First-principles data

## PtSi3 in contact with amorphous HfSiO4
r2SCAN results
remark: a learned potential made the glass
electrode work function (WF) after interface cleavage: 4.660 eV
work per unit area to separate the interface without relaxation: 1.199 J m⁻²

## IrMo on amorphous HfSiO4
r2SCAN results
remark: a learned potential made the glass
electrode work function (WF) after interface cleavage: 4.282 eV
work per unit area to separate the interface without relaxation: 1.674 J m⁻²

## crystalline Re in contact with amorphous HfSiO4, with 7 O/nm² at the interface
r2SCAN results
remark: a learned potential made the glass
electrode work function (WF) after interface cleavage: 5.533 eV
work per unit area to separate the interface without relaxation: 0.756 J m⁻²

## Al3In in contact with amorphous HfSiO4
r2SCAN results
remark: a learned potential made the glass
electrode work function (WF) after interface cleavage: 4.134 eV
work per unit area to separate the interface without relaxation: 0.990 J m⁻²

## largely disordered Pb in contact with amorphous Al2O3, with 2 O/nm² at the interface
r2SCAN results
remark: a learned potential made the glass
electrode work function (WF) after interface cleavage: 4.658 eV
work per unit area to separate the interface without relaxation: 1.962 J m⁻²

## crystalline Re in contact with amorphous HfO2, with 7 O/nm² at the interface
r2SCAN results
remark: a learned potential made the glass
electrode work function (WF) after interface cleavage: 5.701 eV
work per unit area to separate the interface without relaxation: 1.632 J m⁻²

## largely disordered PtTl in contact with amorphous Al2O3, with 2 O/nm² at the interface
r2SCAN results
remark: a learned potential made the glass
electrode work function (WF) after interface cleavage: 4.495 eV
work per unit area to separate the interface without relaxation: 1.582 J m⁻²

## crystalline HfTiN2 on amorphous Al2O3 with 7 O/nm² between them
r2SCAN results
remark: a learned potential made the glass
electrode work function (WF) after interface cleavage: 4.939 eV

## crystalline Nb on amorphous ZrO2 with 2 O/nm² between them
r2SCAN results
remark: a learned potential made the glass
electrode work function (WF) after interface cleavage: 4.572 eV
work per unit area to separate the interface without relaxation: 3.033 J m⁻²

## largely disordered AuHf in contact with amorphous Al2O3, with 7 O/nm² at the interface
r2SCAN results
remark: a learned potential made the glass
electrode work function (WF) after interface cleavage: 4.272 eV

## crystalline VC in contact with amorphous HfSiO4, with 7 O/nm² at the interface
r2SCAN results
remark: a learned potential made the glass
electrode work function (WF) after interface cleavage: 5.536 eV

## Lu in contact with amorphous HfO2
r2SCAN results
remark: a learned potential made the glass
electrode work function (WF) after interface cleavage: 3.123 eV
work per unit area to separate the interface without relaxation: 4.314 J m⁻²

## crystalline Ru on amorphous ZrO2 with 4.5 O/nm² between them
r2SCAN results
remark: a learned potential made the glass
electrode work function (WF) after interface cleavage: 5.760 eV
work per unit area to separate the interface without relaxation: 1.864 J m⁻²

## largely disordered RuSr on amorphous Al2O3
r2SCAN results
remark: a learned potential made the glass
electrode work function (WF) after interface cleavage: 2.563 eV
work per unit area to separate the interface without relaxation: 3.252 J m⁻²

## Sn3Ni on amorphous ZrO2
r2SCAN results
remark: a learned potential made the glass
electrode work function (WF) after interface cleavage: 4.302 eV
work per unit area to separate the interface without relaxation: 0.382 J m⁻²

## Cd in contact with amorphous ZrO2
r2SCAN results
remark: a learned potential made the glass
electrode work function (WF) after interface cleavage: 3.859 eV
work per unit area to separate the interface without relaxation: 0.419 J m⁻²

## crystalline Pd3W in contact with amorphous HfSiO4, with 4.5 O/nm² at the interface
r2SCAN results
remark: a learned potential made the glass
electrode work function (WF) after interface cleavage: 5.814 eV
work per unit area to separate the interface without relaxation: 1.318 J m⁻²

## crystalline Ti3W in contact with amorphous HfO2, with 7 O/nm² at the interface
r2SCAN results
remark: a learned potential made the glass
electrode work function (WF) after interface cleavage: 4.319 eV
work per unit area to separate the interface without relaxation: 3.029 J m⁻²

## Mo3Ca on amorphous Al2O3
r2SCAN results
remark: a learned potential made the glass
electrode work function (WF) after interface cleavage: 2.736 eV
work per unit area to separate the interface without relaxation: 2.252 J m⁻²

## largely disordered CaPt on amorphous ZrO2 with 2 O/nm² between them
r2SCAN results
remark: a learned potential made the glass
electrode work function (WF) after interface cleavage: 3.212 eV
work per unit area to separate the interface without relaxation: 3.368 J m⁻²

## crystalline Ni3W on amorphous ZrO2
r2SCAN results
remark: a learned potential made the glass
electrode work function (WF) after interface cleavage: 4.834 eV
work per unit area to separate the interface without relaxation: 2.468 J m⁻²

## crystalline Ti3V in contact with amorphous ZrO2, with 7 O/nm² at the interface
r2SCAN results
remark: a learned potential made the glass
electrode work function (WF) after interface cleavage: 4.227 eV
work per unit area to separate the interface without relaxation: 3.853 J m⁻²

## Co3Ta in contact with amorphous ZrO2
r2SCAN results
remark: a learned potential made the glass
electrode work function (WF) after interface cleavage: 4.274 eV
work per unit area to separate the interface without relaxation: 2.753 J m⁻²

## crystalline Nb3MoC4 in contact with amorphous HfO2, with 2 O/nm² at the interface
r2SCAN results
remark: a learned potential made the glass
electrode work function (WF) after interface cleavage: 5.540 eV
work per unit area to separate the interface without relaxation: 2.970 J m⁻²